| compound | symmetry | theory | result |
|---|---|---|---|
| tetragonal Hf3TiN4 | #123 | LDA | V/N 11 A^3/atom |
| trigonal Nb4Al2CN | #164 | PBE | mean density of states in a window of roughly ±0.2 eV centred on E_F 0.414 states/eV per atom |